DFT results

With PBEsol, we obtain for Pb3 S2 Se1 in #194 a cell volume per atom of 32.4 A^3/atom.
With MACE-MPA-0 (machine-learned potential), we obtain for Ca2 O6 S1 Zn1 in #148 a cell volume per atom of 10.5 A^3/atom.
With HSE06, we obtain for B1 In4 P5 in #160 a cell volume per atom of 22.9 A^3/atom.
With r²SCAN, we obtain for CsAuSe2 in P4/mbm (at 1.5 GPa) a cell volume per atom of 31.0 A^3/atom.
With AM05+U, we obtain for Er1 Ir4 Mg1 in #216 a cell volume per atom of 16.7 A^3/atom.
Calculations on Ge2 Se5 Sn4 Te1 in #156 with OFR2 yield a cell volume per atom of 25.8 A^3/atom.
Calculations on layered double perovskite Cs4CdBi2Cl12 with HSE06 yield a cell volume per atom of 34.3 A^3/atom.
With SCAN+rVV10, we obtain for Mg2 Pt3 Sc2 in #166 (ε_biax = -3% in the (0001) plane) a cell volume per atom of 17.5 A^3/atom.